Calculated properties

MgZnSiO4 (space group I212121); GGA-PBEsol; longest Si bond length in the first coordination shell 1.651 angstrom
open-framework Si (Si24) (space group Cmcm), -2.4% uniaxial strain along [010]; GGA-PBE; longest Si bond length in the first coordination shell 2.393 angstrom; strain averaged over the two transverse directions 0.539 %
GeSiN2O (space group Cm), uniaxial strain ε = +1.5% along [010]; GGA-PBE; longest Si bond length in the first coordination shell 1.755 angstrom; strain averaged over the two transverse directions -0.351 %
Ti8Si5Ge3 (space group Pm), +2% biaxial strain in the (001) plane; GGA-PBEsol; longest Si bond length in the first coordination shell 2.971 angstrom; strain along the (001) plane normal -3.824 %
Si3GeSn2 (space group Imm2), uniaxial strain ε = +2% along [010]; GGA-PBEsol; longest Si bond length in the first coordination shell 2.592 angstrom; strain averaged over the two transverse directions -0.473 %
Ge3Si7 (space group Imm2), pressure: 6 GPa; GGA-PBEsol; longest Si bond length in the first coordination shell 2.346 angstrom; volume change -5.904 %
Ge4Si5C5 (space group Cm), -1.2% uniaxial strain along [100]; r²SCAN; longest Si bond length in the first coordination shell 2.334 angstrom; strain averaged over the two transverse directions 0.295 %
Pt4MoNbSi6 (space group Pm), uniaxial strain ε = -1% along [010]; GGA-PBEsol; longest Si bond length in the first coordination shell 2.717 angstrom; strain averaged over the two transverse directions 0.338 %
Ge3Si3N8 (space group C2), (001) in-plane biaxial strain of +1.5%; GGA-PBEsol; longest Si bond length in the first coordination shell 1.779 angstrom; strain along the (001) plane normal -0.884 %
Ti2WHfSi4 (space group Pm), uniaxial strain ε = -0.8% along [100]; GGA-PBEsol; longest Si bond length in the first coordination shell 2.807 angstrom; strain averaged over the two transverse directions 0.235 %
SnGeSiS6 (space group Cc), at 2 GPa; GGA-PBE; longest Si bond length in the first coordination shell 2.166 angstrom; volume change -8.494 %
PtPdNi2Si4 (space group Pm), +0.8% biaxial strain in the (010) plane; GGA-PBEsol; longest Si bond length in the first coordination shell 2.737 angstrom; strain along the (010) plane normal -1.048 %
Hf2Ni2GeSi3 (space group Pm), -1% uniaxial strain along [100]; GGA-PBE; longest Si bond length in the first coordination shell 2.369 angstrom; strain averaged over the two transverse directions 0.357 %
SiO2 (space group P1); GGA-PBEsol; longest Si bond length in the first coordination shell 1.645 angstrom
Ti2SiGe (space group Pmmm), +3% biaxial strain in the (001) plane; GGA-PBE; longest Si bond length in the first coordination shell 2.880 angstrom; strain along the (001) plane normal -4.934 %
Tl6SiGeF14 (space group Cmmm), pressure: 3 GPa; r²SCAN; longest Si bond length in the first coordination shell 1.694 angstrom; volume change -6.425 %
GeSi2N4 (space group P21/m), -1% biaxial strain in the (001) plane; GGA-PBEsol; longest Si bond length in the first coordination shell 1.747 angstrom; strain along the (001) plane normal 0.777 %
Nb2TaHfSi4 (space group Pmmm), pressure: 20 GPa; GGA-PBE; longest Si bond length in the first coordination shell 2.923 angstrom; volume change -9.990 %
MoW2Si6 (space group C2/m), (010) in-plane biaxial strain of -0.5%; r²SCAN; longest Si bond length in the first coordination shell 2.625 angstrom; strain along the (010) plane normal 0.243 %
Pt3TiSi4 (space group Pm), (001) in-plane biaxial strain of -1.5%; r²SCAN; longest Si bond length in the first coordination shell 2.762 angstrom; strain along the (001) plane normal 1.593 %
Ni3Hf2Si4 (space group Cmce), (001) in-plane biaxial strain of +3%; GGA-PBE; longest Si bond length in the first coordination shell 2.869 angstrom; strain along the (001) plane normal -2.017 %
Sn4Ge3Si5 (space group Cm), (010) in-plane biaxial strain of +2%; LDA; longest Si bond length in the first coordination shell 2.658 angstrom; strain along the (010) plane normal -1.059 %
Pd2GeSi (space group Pmn21), (100) in-plane biaxial strain of +2%; GGA-PBEsol; longest Si bond length in the first coordination shell 2.854 angstrom; strain along the (100) plane normal -3.337 %
Ni4SiGe3 (space group Pm), (010) in-plane biaxial strain of +3%; GGA-PBE; longest Si bond length in the first coordination shell 2.477 angstrom; strain along the (010) plane normal -4.629 %
ZrMoPt4Si6 (space group Pm), -0.75% uniaxial strain along [001]; GGA-PBEsol; longest Si bond length in the first coordination shell 2.898 angstrom; strain averaged over the two transverse directions 0.229 %
orthorhombic TiNiSi (space group Pnma), -3% uniaxial strain along [010]; GGA-PBE; longest Si bond length in the first coordination shell 2.616 angstrom; strain averaged over the two transverse directions 1.010 %
NiPt3Ge2Si2 (space group Pm), uniaxial strain ε = +1.2% along [001]; GGA-PBEsol; longest Si bond length in the first coordination shell 2.831 angstrom; strain averaged over the two transverse directions -0.398 %
SnGe4Si (space group Imm2), (001) in-plane biaxial strain of +1%; GGA-PBEsol; longest Si bond length in the first coordination shell 2.573 angstrom; strain along the (001) plane normal -0.842 %
TiSi (space group Cmmm), +2% uniaxial strain along [010]; GGA-PBE; longest Si bond length in the first coordination shell 2.866 angstrom; strain averaged over the two transverse directions -0.535 %
PbSi3C2Ge2 (space group Pm), uniaxial strain ε = -1% along [001]; GGA-PBE; longest Si bond length in the first coordination shell 3.215 angstrom
jadeite (AlNaSi2O6) (space group C2/c), (001) in-plane biaxial strain of +1.5%; r²SCAN; longest Si bond length in the first coordination shell 1.647 angstrom; strain along the (001) plane normal -0.721 %
GeSi3 (space group Cm), uniaxial strain ε = +0.5% along [100]; GGA-PBEsol; longest Si bond length in the first coordination shell 2.421 angstrom; strain averaged over the two transverse directions -0.107 %